Simulation summary

FeGeNa$_2$S$_4$ [C2], spins up-up-down by LDA => largest spin moment on one atom 3.148 μB, energy relative to the parallel start 1.248 meV per Fe atom
copper cobalt tin sulphide (Cu$_2$CoSnS$_4$) [Fmm2], -3% uniaxial strain along [010] by MS2 => largest spin moment on one atom 2.334 μB, energy relative to the unstrained cell 7.139 meV/atom, uniaxial stress, positive in tension -2.782 GPa
BaMnOsO6 [P312], -4.5% biaxial strain in the (0001) plane, other dimensions held by r²SCAN => largest spin moment on one atom 2.770 μB, energy relative to the unstrained cell 62.62 meV/atom, mean in-plane stress, positive in tension -16.38 GPa
NpO$_5$S, 2D form, +3.6% biaxial strain in its plane by r²SCAN => largest spin moment on one atom 1.129 μB
NaSe$_2$Tb [R$\bar{3}$m], +3% biaxial strain in the (11-20) plane, other dimensions held by PBEsol => largest spin moment on one atom 5.754 μB, energy relative to the unstrained cell 11.89 meV/atom, mean in-plane stress, positive in tension 2.426 GPa
O$_7$PV$_3$ [R3m], spins parallel by PBE0 => largest spin moment on one atom 1.902 μB
CsMnFeO6 [P-31m] by HSE06 (remark: not the ground state) => largest spin moment on one atom 2.542 μB
TaNbCo4 [P-3m1] by PBEsol (remark: doubtful: two programs disagree under PBEsol) => largest spin moment on one atom 0.443 μB
FeO$_{12}$Y$_6$ [R$\bar{3}$] by r²SCAN (remark: doubtful: two programs disagree under PBEsol) => largest spin moment on one atom 2.736 μB
Pt$_2$S$_6$V [P$\bar{3}$m1] by HSEsol => largest spin moment on one atom 1.260 μB
C$_{14}$H$_{20}$CuF$_{12}$N$_2$O$_2$ [P2/c], at 1.5 GPa by LDA+U => largest spin moment on one atom 0.565 μB
CuO$_2$Sr [Cmcm], -2% uniaxial strain along [010] by HSE06 => largest spin moment on one atom 0.712 μB, energy relative to the unstrained cell 2.274 meV/atom, uniaxial stress, positive in tension -2.630 GPa